Computed values

crystal & space group & case & theory & K0 [GPa] \\
\hline
tetragonal Rb2HgSnSe4 & I-42m & using the K2HgSnSe4 cell parameters & r²SCAN & 30 \\
Sr3CdO4 & Pm-3m & - & GGA-PBEsol & 101 \\